Calculated properties

non-defect O atom near the interface of a-InGa₃Zn₂O₈ with an a-HfO₂ overlayer, 0.2 Å into the amorphous HfO2 from interface 1, total charge +1, reaction: O-H → H on another O, sought towards the channel's middle
functional: HISS
remark: one path at one site in one model; not checked against measurements
E_TS − E_IS: 0.34 eV
back-reaction barrier, E_b,rev: 0.19 eV
ΔE_rxn: 0.15 eV

BaIn [Cmcm, no. 63], geometry optimized at the r²SCAN level, axis convention c < a < b
functional: r²SCAN + SOC + Boltzmann transport with a constant relaxation time
remark: the same calculation in r2SCAN missed its lab check on Hall coefficients for a constant mean free path; the mean Hall coefficient's sign depends on the scattering that is assumed
295 K ordinary Hall coeff. (low field, B along a, − for electrons, + for holes): -10.9 ×10⁻¹⁰ m³/C
low-field ordinary Hall constant at 295 K for a field applied along the b direction (positive if hole-like): 0.655 ×10⁻¹⁰ m³/C
low-field ordinary Hall coeff. (295 K, B ∥ c, n-type negative): -20.2 ×10⁻¹⁰ m³/C
295 K ordinary Hall coeff. (low field, avg. over directions, − for electrons, + for holes): -10.2 ×10⁻¹⁰ m³/C

gaseous CH3C(CH2)(CH3)OH
functional: ωB97M-V//ωB97X-D3(BJ)
remark: not checked against measurements
adiabatic electron affinity E_ea: 0.65 eV

gas-phase reaction e + IrBr(CO)₂ → CO⁺ + IrBr(CO) + 2e
functional: CCSD(T)//ωB97X-D3(BJ)
remark: not checked against measurements; includes a large, rough spin-orbit shift
0 K thermochemical limit for the reaction: 16.57 eV

amorphous Ga-Zn-O with Ga:Zn = 1:1, O atom (bonded to 2 Ga and 1 Zn; 2.94 Å from the defect) at interstitial H (charge -1; as H on metal; nearest metals Zn at 1.7 Å, Zn at 1.9 Å, Ga at 2.4 Å, Ga at 3.2 Å and Zn at 3.3 Å)
functional: LAK on r²SCAN geometries
remark: such values missed their lab check; a learned potential made the glass; usually not the lowest form at this charge
oxygen-17 quadrupolar coupling C_Q: 4.55 MHz

a-InGaZnO (In:Ga:Zn = 2:1:3), O atom (bonded to 1 In, 1 Ga and 1 Zn; 2.65 Å from the defect) at an O vacancy (charge +2; the missing O was bonded to 1 In, 1 Ga and 2 Zn; nearest metals Zn at 2.1 Å, Zn at 2.2 Å, In at 2.4 Å, Ga at 2.5 Å and In at 3.0 Å)
functional: HSE06 on r²SCAN geometries
remark: such values missed their lab check; a learned potential made the glass
oxygen-17 quadrupolar coupling C_Q: 6.71 MHz

ordered Hf₀.₅Zr₀.₅O₂ [Pc, no. 7], Nᵢ defect, polar orthorhombic polymorph, (001) planes occupied alternately by hafnium and zirconium, defect of net charge -3 at the oxygen position 2.04 to 2.16 Å from 2 Zr and 2.13 Å from 1 Hf
functional: r2SCAN
remark: such values missed their lab check; metastable, as the same atoms form a lower defect
initial-state O 1s core-level shift ΔE_B with respect to the perfect crystal for the atom at 1.2 Å from the defect centre: -1.22 eV
O 1s binding energy shift from the defect-free crystal in the initial-state approximation, for one atom 2.8 Å from the defect centre (lower value of 2 site types at this distance): -0.46 eV
O 1s BE(defective) − BE(pristine), initial state only, single atom, higher-valued of 2 kinds of site at 2.8 Å from the defect centre: -0.37 eV
initial-state O 1s core-level shift ΔE_B with respect to the perfect crystal for the atom at 2.9 Å from the defect centre: -0.49 eV
O 1s binding energy shift from the defect-free crystal in the initial-state approximation, for one atom 3.1 Å from the defect centre (lower value of 2 site types at this distance): -0.67 eV
O 1s BE(defective) − BE(pristine), initial state only, single atom, higher-valued of 2 kinds of site at 3.1 Å from the defect centre: -0.54 eV

loss of one H atom from adsorbed CH₂CHC to the Rh(211) surface, leaving CHCHC* and H*
functional: optB88-vdW//rev-vdW-DF2
remark: not checked against measurements
surface reaction energy ΔE, each adsorbate in its own cell: -0.23 eV

reaction SiCl₂CH₂CHCH₂* → CH₂CHCH₂* + SiCl₂* on Si-terminated IrSi(011) (axes b < a < c)
functional: RPBE//rev-vdW-DF2
remark: not checked against measurements
surface reaction energy ΔE, each adsorbate in its own cell: -0.30 eV

single gas-phase pair of neutral Fe and Sb atoms, lowest state found, referenced to the free atoms
functional: scalar-relativistic LDA
remark: not checked against measurements
interaction energy ΔE_int at 0.3 Å: 8329.2 eV
interaction energy ΔE_int at 0.35 Å: 5619.4 eV
interaction energy ΔE_int at 0.4 Å: 3924.4 eV
interaction energy ΔE_int at 0.45 Å: 2833.8 eV
interaction energy ΔE_int at 0.5 Å: 2051.1 eV
interaction energy ΔE_int at 0.6 Å: 1089.9 eV

a-HfO₂/a-SiO₂ capacitor with TiN(001) top and bottom electrodes and an extra 1.7 O atoms per nm², model's 6 O atoms bonded to one Si and one Ti in the amorphous SiO2 in a stack
functional: PBEsol on r²SCAN geometries
remark: atoms' shifts narrowly missed their lab check; one small model of the interface; the shift's zero is unsure by a few tenths of an eV; includes this model's interface dipole
mean O 1s binding energy shift in the initial-state approximation, relative to the average binding energy in amorphous HfO₂ at 3–5.5 Å from the metal: -0.81 eV
minimum O 1s initial-state CLS with respect to the average line position 3–5.5 Å from the metal in a-HfO₂: -0.95 eV
maximum O 1s initial-state CLS with respect to the average line position 3–5.5 Å from the metal in a-HfO₂: -0.69 eV

TiCl₄ on the bare dimer-reconstructed (100) surface of diamond, (2×1) with symmetric dimers, molecular adsorption, coverage 0.99 nm⁻²
functional: r²SCAN+rVV10
remark: partly dissociated, with a bond stretched by over 18%
slab deformation energy: 1.72 eV
deformation energy of the adsorbate: 4.13 eV
interaction term of the adsorption energy, with adsorbate and surface in their deformed geometries: -7.66 eV
nonlocal dispersion contribution to the adsorption energy: -0.67 eV
ΔZPE_ads: 0.04 eV
highest harmonic vibrational frequency of the adsorbate: 421 cm-1

In₂O₃ with an amorphous structure, O atom (of a hydroxyl; neighbours In at 2.20 Å (which has 5 O), In at 2.24 Å (6 O), In at 2.35 Å (6 O); H at 0.990 Å; 0.99 Å from the defect) at interstitial H (charge -1; as a hydroxyl; nearest metals In at 2.6 Å, In at 2.7 Å, In at 2.8 Å, In at 2.9 Å and In at 3.0 Å)
functional: HSE06 on r²SCAN geometries
remark: such values missed their lab check; a learned potential made the glass; metals trap two of the electrons, and in HSE06 such forms are almost never as stable as charge +1; includes a lasting rearrangement of the glass
oxygen-17 quadrupolar coupling C_Q: -4.69 MHz
electric field gradient asymmetry parameter: 0.47

Hf₀.₅Zr₀.₅O₂ in the polar orthorhombic Pca2_1 structure with Y replacing 6.25% and Ga replacing 6.25% of the cations, charge-balanced by vacancies on 3.12% of the O sites, fully relaxed (zero stress), one Hf₁₄Zr₁₄Y₂Ga₂O₆₂ SQS realization, single ferroelectric domain, Voigt axes 1 ∥ long lattice vector and 3 ∥ P counted from fluorite
functional: PBEsol
remark: not checked against measurements
piezoelectric tensor component d33: -1.3 pm/V
piezoelectric tensor component d31: 0.1 pm/V
piezoelectric tensor component d32: -4.0 pm/V
piezoelectric tensor component d15: 0.7 pm/V
piezoelectric tensor component d24: 10.8 pm/V
thin-film piezoelectric coefficient d33,f along c, substrate-clamped: -2.67 pm/V

an O vacancy with added NH near the interface of amorphous Al2O3 on amorphous InGaZnO4, 2.4 Å into the amorphous InGaZnO4 from interface 1
functional: r2SCAN
remark: one site in one model; shallow levels aren't counted
most stable defect charge state with the Fermi energy at the amorphous InGaZnO₄ valence-band edge: 1 e
stable charge state with the Fermi level at the conduction band minimum of a-InGaZnO₄: 0.00 e

clean TiN(100) surface, tricarbonyl(trimethylenemethane)ruthenium adsorbed on a full inhibitor layer of thiophene (bound by thiophene → C4H3S* + ½ H2; 3.9 per nm²), surface cell area 1.78 nm²
functional: r²SCAN+rVV10
remark: not checked against measurements
molecular ΔE_ads (negative for binding): -0.81 eV

Si, B_{Si}-Mnᵢ complex, charge 0, spin 2, about Cs symmetry, nucleus: Si with 4 Si at 2.36 to 2.41 Å and 1 Mn at 2.76 Å, 2.76 Å from the atom with the most spin
functional: HSE06
net unpaired spin inside the atomic Voronoi polyhedron: 0.021 electrons
s-orbital spin population in the atom's PAW sphere: 0.002 electrons
p contribution to the site's PAW-sphere spin magnetisation: 0.009 electrons
d-projected spin magnetization within the atom's PAW sphere: 0.001 electrons

amorphous MoO3 with 4.1 OH per nm² (a model of molybdenum's native oxide), reaction O-H* + HfCp2Me2 → O-Hf(C5H5)Me2* + CpH (HfCp2Me2 = bis(cyclopentadienyl)dimethylhafnium), 1.46 nm² cell
functional: optB88-vdW//r²SCAN+rVV10
remark: r2SCAN+rVV10 missed its lab check on barriers; from a constrained structure, not a true saddle; one patch of a glass that a learned potential made
activation energy E_a referenced to the adsorbed state: 0.79 eV
energy of the transition state with respect to the separated reactants: -0.23 eV

an adatom of O on free-standing monolayer 1T-ZrS2
functional: r²SCAN+rVV10
remark: the same atoms are lower as another defect; not checked against measurements
neutral defect formation energy referenced to O₂ gas: -0.58 eV

(0001) face of beta-Si₃N₄ carrying 6.0 NH₂ sites and 6.0 NH sites per nm², band of the symmetric N-H stretch of weakly hydrogen-bonded NH2 bonded to Si (2 modes per cell) at the reacting site after the step N-H* + Si(nPr)Cl3 → N-Si(nPr)Cl2* + HCl, 1.5 nm² surface cell
functional: rev-vdW-DF2
remark: such values missed their lab check in r2SCAN+rVV10; the product may have lower forms
intensity-weighted centroid of the harmonic frequencies: 3395 cm-1

N on O's site in amorphous InGaZnO4 of low density (5.24 g/cm³), at an O site originally bonded to Ga at 1.82 Å, In at 2.15 Å, In at 2.19 Å
functional: HSE06
remark: a learned potential made the glass; not checked against measurements, and a related check on crystals missed; one site in one model
reaction energy for filling the oxygen vacancy with ½N₂ (charge state 0 → -1, Fermi level at the CBM, negative if favorable): 0.52 eV
reaction energy for filling the oxygen vacancy with ½N₂ (charge state +2 → -1, Fermi level at the CBM, negative if favorable): -0.39 eV

polar orthorhombic (Pca21) HfO₂ with 25% Zr on the cation sites, the dopants filling adjacent cation planes in turn, normal to the b axis, mechanically free, Hf₂₄Zr₈O₆₄ cell, homogeneous polarization reversal along the pathway through the tetragonal polymorph
functional: r²SCAN+rVV10
transition-state volume per cation: 33.33 Å³
calculated bandgap energy (at the transition state): 5.0 eV

CH2N adsorbed on Si-terminated tetragonal MoSi2(112)
functional: RPBE//rev-vdW-DF2
remark: the same calculation in rev-vdW-DF2 missed its lab check
E_f [CH₄(g)/NH₃(g)/H₂(g) reference]: 1.73 eV

As₂Se₃ [C2/m, no. 12], C_{As} defect, 4i site, CN = 3 (Se), mean d = 2.47 Å
functional: G0W0 from r²SCAN + r²SCAN+rVV10 relaxation energies
remark: not converged with the cell's size; not checked against measurements
(+/-) transition level above the valence band: 0.75 eV

polar orthorhombic (space group No. 29) Hf₀.₅Zr₀.₅O₂ with Ca on 3.12% of cation sites, compensating V_O on 1.56% and uncompensated V_O on 1.56% of O sites, fully relaxed, one Zr₁₆Hf₁₅CaO₆₂ SQS, uniform shift-across (SA) switching path through Pbcm, O passing through the cation planes
functional: r²SCAN+rVV10
remark: this method missed its lab check; real films switch at far lower fields
ideal coercive field from the steepest point of the switching energy profile, forward: 16.4 MV/cm
ideal coercive field from the steepest point of the switching energy profile, backward: 16.0 MV/cm

inward diffusion of H at the Al-terminated Al3Ta(110) surface, 1.4 H atoms/nm², from its most stable site on the surface to that up to 2.15 Å deep, no tunneling
functional: RPBE + harmonic transition-state theory on rescaled rev-vdW-DF2 geometries and vibrations
remark: not checked against measurements
log₁₀[k(200 °C)/s⁻¹]: 4.6
log₁₀[k(300 °C)/s⁻¹]: 6.1
log₁₀[k(400 °C)/s⁻¹]: 7.1

wurtzite Al₀.₆₇Sc₀.₃₃N(0001) capacitor with short-circuited Mo(110) electrodes, 8 cation planes thick, ordered alloy with zigzag chains of the rarer cation, bcc Mo strained to fit the film, abrupt single-domain model, with 2/3 N added for each outermost cation at its top interface
functional: LDA on r²SCAN+rVV10 geometries
remark: not checked against measurements; an electrode reconstructed
difference in average electron barrier height of the two interfaces (polarization up minus down): -0.18 eV
up-polarity energy with respect to down polarity: -1.35 J/m^2

alpha-quartz GeO₂, Taᵢ defect, under the most favourable growth conditions for the dopant, Δμ_Ta = -4.21 eV relative to the elemental phase
functional: r²SCAN with HSE06 band edges
remark: a lower state may be missing; an unsure finite-size correction; not checked against measurements
E_f(q = +5, E_F = E_VBM): -8.36 eV
E_f(q = +2, E_F = E_VBM): -2.90 eV

amorphous HfO₂ surface bearing 6.7 OH groups per nm², reaction O-H* + HfCp(NMe2)3 → O-Hf(C5H5)(NMe2)2* + HNMe2 (HfCp(NMe2)3 = (cyclopentadienyl)tris(dimethylamido)hafnium) at a full inhibitor layer of methanethiol (bound by MeSH + OH* → CH3S* + H2O; 3.3 per nm²), less one molecule per cell,, surface cell area 1.19 nm²
functional: ωB97M-V//r²SCAN+rVV10
remark: not checked against measurements; one patch of a glass that a learned potential made
energy of the transition state with respect to the separated reactants: -1.10 eV
activation energy E_a referenced to the adsorbed state: 0.30 eV
inhibitor-induced shift in transition-state energy (inhibited minus uninhibited surface, each at its best site): 0.71 eV
reaction energy including product desorption, relative to the separated reactants: -1.28 eV

fluorinated bixbyite Y2O3(111), with 3.1 bridging F per nm², surface Y atom (bonded to 5 O; 1.1 Å below the surface's top heavy atom; one of 3 alike)
functional: r²SCAN ΔSCF on r²SCAN+rVV10 geometries
remark: its lab check passed, but had no case like this; less sure for a transition metal in a compound
Y 3d5/2 binding energy shift relative to the substrate peak: 0.06 eV
initial-state contribution to the substrate-referenced yttrium 3d5/2 binding-energy shift: 0.01 eV
core-hole screening contribution to the Y 3d5/2 BE shift relative to the substrate signal: 0.05 eV

electron-induced dipolar dissociation of gaseous HNiPr₂ into H⁻ and rearranged NiPr₂⁺, parent molecule: diisopropylamine
functional: ωB97M-V//ωB97X-D3(BJ)
remark: not checked against measurements
0 K thermochemical limit for the reaction: 8.30 eV

bare Ru(0001), reaction Hf(OiPr)4 → C12H27HfO4* + H* (by C-H scission; Hf(OiPr)4 = tetraisopropoxohafnium) at a full inhibitor layer of butanethiol (bound by BuSH → C4H9S* + ½ H2; 5.7 per nm²), less one molecule per cell,, 1.57 nm² cell, gas at 10 Pa
functional: transition-state theory on r²SCAN+rVV10
remark: not checked against measurements; an unconfirmed saddle; with estimated vibrations
Arrhenius E_a of the reaction from the adsorbed state at 250 °C: 0.95 eV
log10 of the first-order pre-exponential factor for reaction of the adsorbed species in s⁻¹ at 250 °C: 11.4
decadic logarithm of the rate coefficient in s⁻¹ for reaction out of the adsorbed state at 250 °C: 2.2
log10 of the backward rate constant (s⁻¹) at 250 °C: 9.0
log10 of the reaction probability at 250 °C: -8.7